Crystal; Space group; System; Method; Density of states within about 0.2 eV of the Fermi level [states/eV per atom]
tetragonal InRh5Ta4; P4/mmm, No. 123; -; r2SCAN+SOC; 0.696
hexagonal CNb2P; P6_3/mmc, No. 194; -; DFT-PBEsol; 0.327
cubic GaMgNiRu(110) slab; F-43m, No. 216; film thickness 4.2 Å; optB86b-vdW; 1.284
Hf2FeIn; P4/mmm; -; DFT (LDA); 1.021